DFT results

* quartz (silicon dioxide) (P3221), P incorporated on the Si sublattice next to an O monovacancy (PSi–VO), total magnetic moment 0 μB for q = +3 and 1 μB for q = +2, metastable configuration at q = +2: HISS (remark: it has rearranged away from the named sites; the pair isn't bound at some charges; an unsure charge correction; such values missed their lab check) ΔE_rel at q = +3, initial geometry q = +2 2.17 eV, Huang–Rhys factor in charge state +3, starting from the geometry of charge state +2 52, effective vibrational energy ħΩ of the charge +3 state along the +3/+2 configuration coordinate 37 meV, ΔE_rel at q = +2, initial geometry q = +3 2.65 eV, Huang–Rhys factor in charge state +2, starting from the geometry of charge state +3 50, effective vibrational energy ħΩ of the charge +2 state along the +3/+2 configuration coordinate 49 meV
* monoclinic hafnia (P21/c), Se incorporated on the O sublattice (SeO), at the O site with 3 Hf neighbors (average distance 2.08 Å), spin moment 0 μB in the 0 charge state and 1 μB in the -1 charge state: HISS (remark: from an extrapolated curve; such values missed their lab check) ΔE_rel at q = -1, initial geometry q = 0 0.74 eV, Huang–Rhys factor in charge state -1, starting from the geometry of charge state 0 20
* IGZO (P2/m), Mg incorporated on the Zn sublattice next to an O monovacancy (MgZn–VO), cation-ordered cell, O site with 3 In + 1 Zn neighbours and average bond length 2.12 Å, M = 0 μB at charge +2, M = 1 μB at charge +1: r2SCAN meta-GGA (remark: one charge is never the lowest (negative U); the pair isn't bound at some charges; such values missed their lab check) ΔE_rel at q = +2, initial geometry q = +1 0.96 eV, Huang–Rhys factor in charge state +2, starting from the geometry of charge state +1 49, effective vibrational energy ħΩ of the charge +2 state along the +2/+1 configuration coordinate 15 meV, effective vibrational energy ħΩ of the charge +1 state along the +2/+1 configuration coordinate 12 meV, free-to-bound emission linewidth at 0 K (hole capture in charge state +1) 0.38 eV
* wurtzite GaN (P63mc), Mn on Ga's site next to a vacancy of Ga, net spin 2 μB at charge -1 and 3 μB at charge -2: DD-r²SCAN (remark: the spin is unsure; may be a broken-symmetry spin state; such values missed their lab check) ΔE_rel at q = -1, initial geometry q = -2 0.60 eV, Huang–Rhys factor in charge state -1, starting from the geometry of charge state -2 14, effective vibrational energy ħΩ of the charge -1 state along the -1/-2 configuration coordinate 37 meV, ΔE_rel at q = -2, initial geometry q = -1 0.66 eV, Huang–Rhys factor in charge state -2, starting from the geometry of charge state -1 15, effective vibrational energy ħΩ of the charge -2 state along the -1/-2 configuration coordinate 40 meV
* 4H-SiC (P63mc), interstitial Ni, net spin 2 μB at charge +2 and 1 μB at charge +1, in a metastable form at charge +1: r2SCAN meta-GGA (remark: such values missed their lab check) ΔE_rel at q = +2, initial geometry q = +1 0.57 eV, Huang–Rhys factor in charge state +2, starting from the geometry of charge state +1 19, effective vibrational energy ħΩ of the charge +2 state along the +2/+1 configuration coordinate 27 meV, ΔE_rel at q = +1, initial geometry q = +2 0.48 eV, Huang–Rhys factor in charge state +1, starting from the geometry of charge state +2 21, effective vibrational energy ħΩ of the charge +1 state along the +2/+1 configuration coordinate 20 meV
* silicon, substitutional S next to an interstitial N atom (S_{Si}–N_{i}), N↑ − N↓ equivalent to 0 μB at q = +1 and 1 μB at q = 0: DD-r²SCAN (remark: depends on the cell's size; such values missed their lab check) ΔE_rel at q = +1, initial geometry q = 0 0.03 eV, Huang–Rhys factor in charge state +1, starting from the geometry of charge state 0 1.2, effective vibrational energy ħΩ of the charge +1 state along the +1/0 configuration coordinate 28 meV, ΔE_rel at q = 0, initial geometry q = +1 0.03 eV, Huang–Rhys factor in charge state 0, starting from the geometry of charge state +1 1.1, effective vibrational energy ħΩ of the charge 0 state along the +1/0 configuration coordinate 26 meV
* β-silicon nitride, Re incorporated on the Si sublattice (ReSi), N↑ − N↓ equivalent to 1 μB at q = 0 and 0 μB at q = -1: HISS (remark: such values missed their lab check) ΔE_rel at q = 0, initial geometry q = -1 0.71 eV, Huang–Rhys factor in charge state 0, starting from the geometry of charge state -1 15, effective vibrational energy ħΩ of the charge 0 state along the 0/-1 configuration coordinate 38 meV, ΔE_rel at q = -1, initial geometry q = 0 0.71 eV, Huang–Rhys factor in charge state -1, starting from the geometry of charge state 0 15, effective vibrational energy ħΩ of the charge -1 state along the 0/-1 configuration coordinate 39 meV
* monoclinic zirconium dioxide, Rh incorporated on the Zr sublattice (RhZr), N↑ − N↓ equivalent to 3 μB at q = +2 and 2 μB at q = +1: r2SCAN meta-GGA (remark: the same atoms are lower as another defect; from an extrapolated curve; such values missed their lab check) ΔE_rel at q = +2, initial geometry q = +1 0.52 eV, Huang–Rhys factor in charge state +2, starting from the geometry of charge state +1 10
* aluminum nitride, interstitial H atom (H_{i}), total magnetic moment 0 μB for q = +1 and 1 μB for q = 0, metastable configuration at q = +1: r2SCAN meta-GGA (remark: one charge is never the lowest (negative U); from an extrapolated curve; such values missed their lab check) ΔE_rel at q = 0, initial geometry q = +1 2.66 eV
* α-Al2O3 (R-3c), interstitial Ir, net spin 1 μB at charge 0 and 0 μB at charge -1, in a metastable form at charge 0: HISS (remark: one charge is never the lowest (negative U); such values missed their lab check) ΔE_rel at q = 0, initial geometry q = -1 1.94 eV, Huang–Rhys factor in charge state 0, starting from the geometry of charge state -1 73, effective vibrational energy ħΩ of the charge 0 state along the 0/-1 configuration coordinate 22 meV, ΔE_rel at q = -1, initial geometry q = 0 1.65 eV, Huang–Rhys factor in charge state -1, starting from the geometry of charge state 0 55, effective vibrational energy ħΩ of the charge -1 state along the 0/-1 configuration coordinate 24 meV
* germanium, substitutional Ag (AgGe), N↑ − N↓ equivalent to 2 μB at q = -1 and 1 μB at q = -2: r2SCAN meta-GGA (remark: the spin is unsure; such values missed their lab check) ΔE_rel at q = -1, initial geometry q = -2 0.05 eV, Huang–Rhys factor in charge state -1, starting from the geometry of charge state -2 4.8, effective vibrational energy ħΩ of the charge -1 state along the -1/-2 configuration coordinate 10 meV, ΔE_rel at q = -2, initial geometry q = -1 0.05 eV, Huang–Rhys factor in charge state -2, starting from the geometry of charge state -1 4.7, effective vibrational energy ħΩ of the charge -2 state along the -1/-2 configuration coordinate 11 meV
* CuAu-type InGaAs2, Nb incorporated on the Ga sublattice (NbGa), N↑ − N↓ equivalent to 1 μB at q = +1 and 2 μB at q = 0: r2SCAN meta-GGA (remark: such values missed their lab check) ΔE_rel at q = +1, initial geometry q = 0 0.10 eV, Huang–Rhys factor in charge state +1, starting from the geometry of charge state 0 4.8, effective vibrational energy ħΩ of the charge +1 state along the +1/0 configuration coordinate 20 meV, ΔE_rel at q = 0, initial geometry q = +1 0.10 eV, Huang–Rhys factor in charge state 0, starting from the geometry of charge state +1 4.7, effective vibrational energy ħΩ of the charge 0 state along the +1/0 configuration coordinate 20 meV